Computed values

Os(0001) surface under +1.8% strain at 280 °C and 10000 Pa by VASP (RPBE) (remark: counted from water less hydrogen) => ΔE(O*) -0.06 eV
Os-covered Ru(0001) strained by +2% at a temperature of 275 °C and a pressure of 10000 Pa by our DFT code (PBE) (remark: counted from water less hydrogen) => ΔE(O*) -0.27 eV
Pt-covered Rh(111) strained by +0.5% at a temperature of 250 °C and a pressure of 10000 Pa by our DFT code (PBE) (remark: counted from water less hydrogen) => ΔE(O*) 1.88 eV